DFT results

formula & space group & theory & magnetization M [μB per atom] \\
\hline
SrMg2Au4 & #139 & r²SCAN & 0.00 \\